DFT results

amorphous In-Ga oxide (In:Ga = 1:1), O atom (bonded to 2 In and 2 Ga; 2.73 Å from the defect) at an O vacancy holding one H (charge +1; as H on metal; the missing O was bonded to 1 In and 2 Ga; nearest metals Ga at 1.8 Å, Ga at 2.2 Å, In at 2.5 Å, Ga at 2.8 Å and In at 3.6 Å) / DFT-r2SCAN (remark: not checked against measurements; a learned potential made the glass; without the cell's charged background, about 0.2 eV higher per unit of positive charge; with the core hole its sign may differ) / initial-state ΔBE(O 1s) vs. the O mean in the defect-free film: 0.15 eV / defect-induced initial-state shift in the O 1s binding energy of the same atom: 0.04 eV